DFT results

formula & space group & system & method & remark & result & expt. \\
\hline
monoclinic ZrTi$_2$PtSi$_4$ & Pm, No. 6 & - & revPBE & - & density of states within about 0.2 eV of the Fermi level 0.572 states/eV per atom & - \\
orthorhombic ZrTaSiGe & Pmm2, No. 25 & - & PBE & - & density of states within about 0.2 eV of the Fermi level 0.452 states/eV per atom & - \\
tetragonal HfZrTiN$_3$ & I4mm, No. 107 & biaxial ε$_∥$ = +1.5%, (100) plane & PBEsol & - & density of states within about 0.2 eV of the Fermi level 0.352 states/eV per atom; energy relative to the unstrained cell 7.614 meV/atom; mean in-plane stress, positive in tension 7.451 GPa & - \\
orthorhombic NbTi$_3$Si$_4$ & Pmmm, No. 47 & - & WC & - & density of states within about 0.2 eV of the Fermi level 0.580 states/eV per atom & - \\
monoclinic MnFe$_4$Ni$_5$ & P2/m, No. 10 & - & r²SCAN+rVV10 & - & density of states within about 0.2 eV of the Fermi level 0.561 states/eV per atom; spin polarisation near the Fermi level -49.16 %; largest spin moment on one atom 3.343 μB & - \\
trigonal ordered Ge$_{0.5}$Si$_2$Sn$_{0.5}$C$_2$ & P3m1, No. 156 & +1.5% equibiaxial strain in (0001), other strain components zero & GFN1-xTB (tight binding) & - & density of states within about 0.2 eV of the Fermi level 0.325 states/eV per atom; energy relative to the unstrained cell 6.980 meV/atom; mean in-plane stress, positive in tension 5.125 GPa & - \\
marcasite-type cobalt diantimonide & - & uniaxial ε_[010] = +2%, ε$_⊥$ = 0 & PBE & - & density of states within about 0.2 eV of the Fermi level 0.317 states/eV per atom & - \\
CdSnSb2 & P3m1 & +1% uniaxial strain along [0001] & PW91 & - & density of states within about 0.2 eV of the Fermi level 0.272 states/eV per atom & - \\
orthorhombic WCrSi$_4$ & Cmmm, No. 65 & biaxial ε$_∥$ = -1.6%, (001) plane & WC & - & density of states within about 0.2 eV of the Fermi level 0.103 states/eV per atom & - \\
Cu4Al3 & C2/m & +2% biaxial strain in the (001) plane & r2SCAN & - & density of states within about 0.2 eV of the Fermi level 0.240 states/eV per atom; energy relative to the unstrained cell 1.883 meV/atom; mean in-plane stress, positive in tension 0.764 GPa & - \\
monoclinic TaSnS$_4$ & P2/m, No. 10 & in the TaPtS$_4$ lattice & optB86b-vdW & - & density of states within about 0.2 eV of the Fermi level 0.389 states/eV per atom & - \\
SbTe & P63/mmc & started as wurtzite & r2SCAN & - & density of states within about 0.2 eV of the Fermi level 0.662 states/eV per atom; mean Fermi velocity 5.439 10⁵ m/s & - \\
orthorhombic AsTaTe$_4$ & Cmmm, No. 65 & at p = 0.5 GPa & PBE & - & density of states within about 0.2 eV of the Fermi level 0.401 states/eV per atom & - \\
gamma′-TaCo$_3$ & - & biaxial ε$_∥$ = +3%, (111) plane & RPBE & - & density of states within about 0.2 eV of the Fermi level 1.000 states/eV per atom; mean Fermi velocity 2.443 10⁵ m/s & - \\
monoclinic Ti$_4$NbN$_5$ & C2/m, No. 12 & biaxial ε$_∥$ = +2.25%, (100) plane & optB88-vdW & - & density of states within about 0.2 eV of the Fermi level 0.461 states/eV per atom & - \\
CsCl-type indium(II) selenide & Pm-3m, No. 221 & - & PBEsol & doubtful & density of states within about 0.2 eV of the Fermi level 0.381 states/eV per atom & - \\
cubic Fe$_7$Ru & Im-3m, No. 229 & - & PBEsol & - & density of states within about 0.2 eV of the Fermi level 1.067 states/eV per atom; spin polarisation near the Fermi level 42.52 %; largest spin moment on one atom 2.279 μB & - \\
hexagonal TiMoN$_2$ & P6$_3$/mmc, No. 194 & - & PBEsol & - & density of states within about 0.2 eV of the Fermi level 0.402 states/eV per atom & - \\
Zn$_2$FeO$_6$ & - & 2D sheet & PBEsol & doubtful & density of states within about 0.2 eV of the Fermi level 0.556 states/eV per atom; largest spin moment on one atom 2.325 μB; spin polarisation near the Fermi level 13.98 % & - \\
trigonal BaHg$_2$CTe & P3m1, No. 156 & - & vdW-DF-C09 & - & density of states within about 0.2 eV of the Fermi level 0.043 states/eV per atom & - \\
rhombohedral AlCu & R-3m, No. 166 & biaxial ε$_∥$ = +1%, (10-10) plane & PBE & - & density of states within about 0.2 eV of the Fermi level 0.315 states/eV per atom; energy relative to the unstrained cell 1.041 meV/atom; mean in-plane stress, positive in tension 1.396 GPa & - \\
CdSiSbCl & P3m1 & - & LAK & - & density of states within about 0.2 eV of the Fermi level 0.512 states/eV per atom & - \\
NiAs-type NiBi & P63/mmc & - & r²SCAN+rVV10 & - & density of states within about 0.2 eV of the Fermi level 0.612 states/eV per atom; mean Fermi velocity 6.412 10⁵ m/s & - \\
trigonal CoAgCu & P3m1, No. 156 & - & PBEsol & not the ground state & density of states within about 0.2 eV of the Fermi level 0.864 states/eV per atom; spin polarisation near the Fermi level -63.63 %; largest spin moment on one atom 1.611 μB & - \\
Ir3Ni3GeSi2 & P-6 & - & PBE & - & density of states within about 0.2 eV of the Fermi level 0.563 states/eV per atom & - \\
AgBi2Au & Cmmm & on the lattice of AgIn2Au & LDA & - & density of states within about 0.2 eV of the Fermi level 0.345 states/eV per atom; mean Fermi velocity 12.61 10⁵ m/s & - \\
trigonal MoReSSe$_3$ & P3m1, No. 156 & at p = 4 GPa & SCAN & - & density of states within about 0.2 eV of the Fermi level 0.435 states/eV per atom & - \\
trigonal TaWC & P3m1, No. 156 & - & PBEsol & - & density of states within about 0.2 eV of the Fermi level 0.327 states/eV per atom; mean Fermi velocity 6.724 10⁵ m/s; shear modulus (Hill average) 172.0 GPa; Young's modulus (Hill average) 433.4 GPa; elastic constant C11 544.5 GPa; elastic constant C12 147.6 GPa & - \\
NiAs-type CrSb & P63/mmc & at 15 GPa & PBE & - & density of states within about 0.2 eV of the Fermi level 0.539 states/eV per atom; spin polarisation near the Fermi level 23.16 %; largest spin moment on one atom 2.942 μB & CrSb (B8_1 (NiAs type), P63/mmc) at ambient pressure: ordered moment 2.7 μB (for Cr, given as 2S, below Neel point, neutron diffraction) \\
cubic Ni$_3$Pd & Fm-3m, No. 225 & at p = 7.5 GPa & r2SCAN & - & density of states within about 0.2 eV of the Fermi level 1.006 states/eV per atom; mean Fermi velocity 3.668 10⁵ m/s; spin polarisation near the Fermi level -71.05 %; largest spin moment on one atom 0.791 μB & - \\
orthorhombic InSbTeSe & Ima2, No. 46 & in the InGaTeSe lattice & LDA & - & density of states within about 0.2 eV of the Fermi level 0.455 states/eV per atom & - \\
monoclinic Ag$_4$CuInSn$_2$ & Pm, No. 6 & -3% equibiaxial strain in (010), other strain components zero & PBE & - & density of states within about 0.2 eV of the Fermi level 0.305 states/eV per atom; mean in-plane stress, positive in tension -4.975 GPa & - \\